{"compound": "HfZrO4", "space_group": "No. 7", "system": "La-Y pair (LaHf–YZr), polar orthorhombic phase, Hf and Zr in alternate (001) planes, charge -1, spin 1/2, about C1 symmetry, nucleus: Zr with 7 O at 2.04 to 2.22 Å, 3.19 Å from the atom with the most spin", "method": "HSE06", "remark": "this charge is never the stable one; the defect's images may have set the spin's place; the isotropic part is numerically unsure by about 3 MHz; the isotropic part lacks core polarization", "A(⁹¹Zr) principal value (smallest in magnitude) [MHz]": 5.10, "A(⁹¹Zr) principal value (middle in magnitude) [MHz]": 5.80, "zirconium-91 principal hyperfine coupling (largest in magnitude) [MHz]": 6.41}
{"compound": "monoclinic ZrO2", "space_group": "No. 14", "system": "Pt on the Zr site (PtZr), charge +1, spin 1/2, about C1 symmetry, nucleus: Zr with 7 O at 2.03 to 2.38 Å, 2.38 Å from the atom with the most spin", "method": "HSE06", "remark": "hardly checked against measurements for such a metal; the isotropic part is numerically unsure by about 3 MHz; the isotropic part lacks core polarization", "A(⁹¹Zr) principal value (smallest in magnitude) [MHz]": 5.17, "A(⁹¹Zr) principal value (middle in magnitude) [MHz]": 5.57, "zirconium-91 principal hyperfine coupling (largest in magnitude) [MHz]": 6.39}